First-principles data

We ran DFT-PBE on Mn2FeCo3Ni6 (Pmm2) and found that its D(E) averaged from about 0.4 eV below to about 0.4 eV above E<sub>F</sub> is 1.075 states/eV per atom, its spin polarisation of the electronic states near the Fermi level is -17.63 % and its maximum site-projected spin moment is 3.059 Bohr magnetons.
We ran DFT-r2SCAN on neutral H in an interstitial position in ordered Hf<sub>0.75</sub>Zr<sub>0.25</sub>S<sub>2</sub> (P-3m1) (36-atom simulation cell, with respect to the elemental phases) (remark: doubtful: it includes the strain energy of another functional's geometry) and found that its energy of formation is 1.00 eV.
We ran MS2 on the (100) surface of Rb5Sr2Bi3 (I4/mmm) (8.8 Å film) and found that its vacuum work function is 2.26 eV.
When the (100) Ga<sub>3</sub>AsSb<sub>2</sub> surface (I-4m2) (slab thickness = 4.2 Å) is calculated with DFT-PBEsol, the EA is 4.07 eV.
We ran MACE-MPA-0 (machine-learned potential) on the (001) face of YNbO<sub>4</sub> (yttrium niobium oxide) (P2/c) (slab thickness = 13.1 Å) and found that its surface energy is 0.84 J m⁻².
We ran DFT (LDA) on Cu substituting for Zn (site 6 of 6) in 18R-ZnS (R3m) (5.56% Cu) (remark: doubtful) and found that its net spin magnetic moment per cell is 0.034 Bohr magnetons and its maximum site-projected spin moment is 0.010 Bohr magnetons.
When a neutral native Mg interstitial in Ba<sub>4</sub>Mg<sub>2</sub>In<sub>2</sub>Si<sub>3</sub>Ge (Fmm2) (periodic cell with 24 atoms) is calculated with DFT-r2SCAN, the D(E) averaged from about 0.4 eV below to about 0.4 eV above E<sub>F</sub> is 0.300 states/eV per atom.
When the (010) intermetallic Fe<sub>2</sub>CoNi surface (Cm) (slab thickness = 3.8 Å) is calculated with SevenNet-0 (machine-learned potential), the surface energy is 2.45 J m⁻².
We ran DFT-PBEsol on ordered W<sub>0.5</sub>Mo<sub>0.5</sub>Si<sub>2</sub> (C2/m) and found that its D(E) averaged from about 0.2 eV below to about 0.2 eV above E<sub>F</sub> is 0.086 states/eV per atom.
When the (111) surface of Co (Fm-3m) (12.0 Å film) is calculated with PW91, the D(E) averaged from about 0.2 eV below to about 0.2 eV above E<sub>F</sub> is 0.921 states/eV per atom, the spin polarisation of the electronic states near the Fermi level is -66.67 % and the maximum site-projected spin moment is 1.733 Bohr magnetons.
When the (11-20) surface of ZrRuN2 (R-3m) (8.3 Å film) is calculated with DFT-PBEsol (remark: doubtful: it includes the strain energy of another functional's geometry), the surface energy is 3.12 J m⁻².
When Al incorporated on the Sn sublattice (site 1 of 3) in ordered Sn<sub>0.375</sub>Si<sub>0.125</sub>Ge<sub>0.5</sub> (Cm) (on 1 of 12 sublattice sites) is calculated with DFT-PBE, the substitution energy is 0.02 eV.
When a freestanding sheet of CaCdBr<sub>4</sub> (calcium cadmium bromide) (P2/m) (layer count 3) is calculated with PBE+D3(BJ), the computed band gap is 3.18 eV.
We ran DFT-PBE on the (100) ordered Sn<sub>0.5</sub>Si<sub>0.5</sub>O<sub>2</sub> surface (C2) (slab thickness = 5.0 Å) and found that its ⟨d<sub>NN</sub>⟩ is 1.743 Å, its height difference between the highest and lowest nuclei in the film is 4.605 Å and its shortest interatomic distance is 1.599 Å.
We ran vdW-DF-C09 on the (110) B1 KH surface (slab thickness = 15.9 Å) and found that its IP is 3.10 eV.
When CuPt-ordered Ga<sub>0.5</sub>Al<sub>0.5</sub>As is calculated with DFT-PBEsol, the computed largest gap near E<sub>F</sub> is 0.814 eV and the computed E<sub>LUMO</sub> − E<sub>HOMO</sub> is 0.814 eV.